Q: What does r2SCAN+SOC give for the (010) surface of Y7Pt2Se2 (Imm2) (22.6 Å film)?
A: The work function is 3.54 eV.